Compound	Space group	Method	Remark	Formation energy per atom [eV atom⁻¹]
tetragonal Zr2Zn	I4/mmm, #139	PBEsol	-	-0.18
CsRbLi2Zn2O4	C222	r²SCAN+D3(BJ)-ATM	-	-1.71
trigonal SnGe4C7	P3m1, #156	r²SCAN+SOC	-	0.81
tetragonal MgZr2Al	P4/mmm, #123	r²SCAN+rVV10	doubtful: it includes the strain energy of another functional's geometry	-0.24
orthorhombic CsRb2MgBr5	Immm, #71	PBEsol	-	-1.82
orthorhombic La2PtAu	Amm2, #38	revTPSS	doubtful: it includes the strain energy of another functional's geometry	-0.86
monoclinic ZrNbSe4	P2/m, #10	HSE06	doubtful: it includes the strain energy of another functional's geometry	-1.17
Zn2HgGe3As6	C2	r²SCAN+SOC	doubtful: it includes the strain energy of another functional's geometry	-0.12
orthorhombic PbSn3Te4	Cmmm, #65	optB88-vdW	-	-0.37
NaNiO2	P21/c	HSE06	-	-1.34
tetragonal NbRh2Zn	I4/mmm, #139	SCAN+rVV10	-	-0.62
CaMgAsH	P4/nmm	r²SCAN	-	-0.90
Zr4ZnC2Sb	P-6m2	MACE-MPA-0 (machine-learned potential)	-	-0.71
rhombohedral barium hexafluorostannate	R-3m, #166	HSE06	-	-3.22
monoclinic Mg2Zn4Sb3As	Cm, #8	HSE06	doubtful: it includes the strain energy of another functional's geometry	-0.25
monoclinic Sc2InAlGaN5	Cm, #8	RPA@r²SCAN	-	-1.04